- gas-phase dissociation Ti(MeCp)I3⁺ (rearranged) → TiI3 + MeCp⁺: ωB97M-V//ωB97X-D3(BJ) (remark: not checked against measurements; the double hybrid and the other functionals disagree; a ground state's spin is unsure) fragmentation energy at 0 K 2.86 eV
- the gas-phase dissociation CF3SO3H⁺ → SO2(OH) + CF3⁺, parent molecule: trifluoromethanesulfonic acid: ωB97M-V//ωB97X-D3(BJ) (remark: not checked against measurements) fragmentation energy at 0 K 0.40 eV
- gas-phase dissociation Mo(NtBu)⁻ → Mo + NtBu⁻: ωB97M-V//ωB97X-D3(BJ) (remark: not checked against measurements; unsure, as CCSD(T) disagrees) fragmentation energy at 0 K 3.85 eV
- gas-phase dissociation ZrCl3(OAc)⁺ → ZrCl3 + OAc⁺ (rearranged): ωB97M-V//ωB97X-D3(BJ) (remark: not checked against measurements) fragmentation energy at 0 K 2.65 eV
- gas-phase dissociation AlMe2(NHMe)⁻ → AlMe(NHMe) + CH3⁻: ωB97M-V//ωB97X-D3(BJ) (remark: not checked against measurements; the ion is at best metastable) fragmentation energy at 0 K 3.23 eV
- gas-phase dissociation MgH(NHMe)⁺ → Mg(NHMe)⁺ + H: ωB97M-V//ωB97X-D3(BJ) (remark: not checked against measurements) fragmentation energy at 0 K 2.27 eV
- MoCl(NH$_2$)⁺ → Cl⁺ + Mo(NH$_2$) in the gas phase: ωB97M-V//ωB97X-D3(BJ) (remark: not checked against measurements; a structure keeps a stray imaginary mode) fragmentation energy at 0 K 9.77 eV
- gas-phase dissociation Te(NMe2)2⁺ → Te(NMe2)⁺ + NMe2: ωB97M-V//ωB97X-D3(BJ) (remark: not checked against measurements; spin-contaminated) fragmentation energy at 0 K 2.12 eV